orthorhombic Nd₂Ti₃O₈I₂ in No. 60 by GGA-PBEsol (remark: 4f moments left out) → magnetization M 0.00 μB per atom
monoclinic SrGa₂Ge₂O₈ in No. 14 by r2SCAN+rVV10 → magnetization M 0.00 μB per atom
trigonal SrMg₂P₂ in No. 164 by AFQMC on cohesion (with the RPA's size correction) → cohesive energy from auxiliary-field quantum Monte Carlo 3.51 eV/atom, correlation fraction of the cohesive energy (E_coh^corr/E_coh) 37.6 %
Mn24Co5 in C2 by r²SCAN → heat of formation 0.08 eV/atom
hexagonal NaCl (sodium chloride) in No. 194 by r²SCAN → computed E_gap 5.46 eV; vs experimental value: NaCl (NaCl type, Fm-3m): band gap 8.5 eV
cubic CaIn in No. 221 by r²SCAN → shear modulus of elasticity 20.5 GPa, Young's modulus E 52 GPa
orthorhombic Hf₃MoZn₂ in No. 65, (001) surface by r²SCAN → specific surface energy 1.80 J m-2
monoclinic Cs₂CuMnCl₆ in No. 12 by r2SCANh → average volume per atom 28.2 Å³ per atom
orthorhombic Pm₅Cu₆ in No. 65 by r²SCAN (remark: 4f moments left out) → magnetization M 0.00 μB per atom
orthorhombic CuRuO₄ in No. 30 by r²SCAN → crystal density 6.34 g cm⁻³, signed distance to the hull of all other phases (positive above) 35 meV/atom, energy of cohesion 4.44 eV/atom, DOS(EF) 0.19 per eV per atom
monoclinic As₂TeSe₂ in No. 14 by diffusion Monte Carlo on cohesion (with LDA's fixed nodes) → E_coh (DMC) 2.724 eV/atom
hexagonal AcP (actinium phosphide) in No. 194 by r2SCAN+rVV10 → shear modulus of elasticity 13 GPa, Young's modulus E 36 GPa
rhombohedral GdTaC₂ in No. 166 by r²SCAN → heat of formation -0.54 eV/atom
trigonal AgAlS₂ (silver aluminum sulfide) in No. 156 by r²SCAN → magnetization M 0.00 μB per atom
orthorhombic cesium sulfate by r²SCAN → magnetization M 0.00 μB per atom
orthorhombic InAlN₂ in No. 33, (010) surface by r²SCAN → specific surface energy 1.95 J m-2
rhombohedral ScAl₂CON in No. 166 by r²SCAN → crystal density 3.51 g cm⁻³, signed distance to the hull of all other phases (positive above) 24 meV/atom, energy of cohesion 6.22 eV/atom
monoclinic Cs₂Mg₂Te₃ in No. 12 by HSE → computed E_gap 2.53 eV
orthorhombic Mg₃MoN₄ in No. 31 by r²SCAN → heat of formation -1.00 eV/atom
rhombohedral IrCu₃ in No. 166, (0001) surface by r²SCAN → specific surface energy 1.54 J m-2
hexagonal LaNi₄Ga in No. 187, (101̄0) surface, NM calculation by r²SCAN → specific surface energy 1.60 J m-2
tetragonal La₂SiO₂ in No. 139 by r²SCAN → shear modulus of elasticity 30.1 GPa, Young's modulus E 77 GPa
CuMg2InS4 in I-42m by r²SCAN → average volume per atom 21.9 Å³ per atom
trigonal Li₂BaTe₂ in No. 164 by derived from r2SCAN and from AFQMC on cohesion (with the RPA's size correction) → cohesive energy density (CED) by auxiliary-field QMC 0.1118 eV/Å³
hexagonal Na₂LiP in No. 194 by r2SCAN+rVV10 → shear modulus of elasticity 25 GPa, Young's modulus E 60 GPa
monoclinic MnNi₅ in No. 12 by r²SCAN → shear modulus of elasticity 94 GPa, Young's modulus E 242 GPa
rhombohedral MgNi₄O₈ in No. 166 by r2SCAN+U (remark: with a gain too small to trust) → pitch length of the magnetic spiral 16 Å, deviation from collinearity of the nearest mutually rotated spins in the spin spiral 63 deg, spin-spiral rotation angle per unit length 224 ° per nm
monoclinic Tl₂B₂Se₇ in No. 15 by G0W0@r2SCAN → computed minimum direct gap minus fundamental gap from G0W0, excluding exciton binding 0.09 eV
rhombohedral MgSn(BO₃)₂ in No. 148 by AFQMC on cohesion (with the RPA's size correction) → cohesive energy from auxiliary-field quantum Monte Carlo 5.922 eV/atom, correlation fraction of the cohesive energy (E_coh^corr/E_coh) 31 %
rhombohedral Cu₃ScSe₃ in No. 148 by the RPA on a reaction (on r2SCAN's orbitals) → RPA energy of the decomposition reaction yielding solid selenium 0.58 eV per Se atom
monoclinic Hg₂Cd₂ZnSe₅ in No. 5 by r2SCAN+rVV10 → bulk modulus B0 56 GPa
orthorhombic Mg₂TaN₃ in No. 36 by r²SCAN → heat of formation -1.27 eV/atom